the Tc–Cd pair (neutral atoms, isolated) (lowest state found, impact parameter b = 0, vs. Ecm) was studied in scalar-relativistic r2SCAN (remark: not checked against measurements), where its turning-point distance for a collision energy of 300 eV equals 0.931 Å, its turning-point distance for a collision energy of 1000 eV equals 0.698 Å and its turning-point distance for a collision energy of 3000 eV equals 0.4982 Å.